{"compound": "In4Se5S3", "space_group": "Cm", "system": "ordered, space group Cm, 52% unlike pairs", "method": "rVV10", "ΔE relative to the Cm ordered structure (44% unlike pairs) [meV per atom]": -3.005}
{"compound": "B2SbAs", "space_group": "P3m1", "method": "DFT-LDA", "remark": "doubtful: it includes the strain energy of another functional's geometry", "ΔE relative to the Cm ordered structure (44% unlike pairs) [meV per atom]": 10.27}
{"compound": "HfZr2S2Te3Se", "space_group": "P1", "method": "r2SCAN meta-GGA", "remark": "doubtful: it includes the strain energy of another functional's geometry", "ΔE relative to the Cm ordered structure (44% unlike pairs) [meV per atom]": -3.354}
{"compound": "Zn2SSe", "space_group": "Cm", "system": "Cm order with 61% unlike pairs", "method": "AM05", "remark": "doubtful: it includes the strain energy of another functional's geometry", "ΔE relative to the Cm ordered structure (44% unlike pairs) [meV per atom]": -2.997}